DFT results

| Formula | Symmetry | System | Functional | Calculated smallest direct gap [eV] | Energy relative to the unstrained cell [meV/atom] | Uniaxial stress, positive in tension [GPa] |
|---|---|---|---|---|---|---|
| trigonal InSiTe₃ | P3̄1m | -1.6% uniaxial strain along [1-100] | HSE06+D3 | 1.286 | 1.830 | -1.191 |